With HSE06, we obtain for HfTiInAl [P4mm] a near-Fermi-level density of states (DOS, window half-width ≈ 0.4 eV) of 0.540 states/eV per atom.
With r2SCAN+SOC, we obtain for Sn substituting for Al (Sn_Al) (next to 6 Al, 3 Ta and 3 Zr) in Zr₃Ta₃Al₂C₄ [P3m1] (1 in 6) a near-Fermi-level density of states (DOS, window half-width ≈ 0.4 eV) of 0.293 states/eV per atom.
Calculations on MnNiN₂ [I4̄2d] with optB88-vdW yield a near-Fermi-level density of states (DOS, window half-width ≈ 0.4 eV) of 0.714 states/eV per atom.
With mBEEF, we obtain for IrPtNi₂Al₄ [C2/m] a near-Fermi-level density of states (DOS, window half-width ≈ 0.4 eV) of 0.435 states/eV per atom.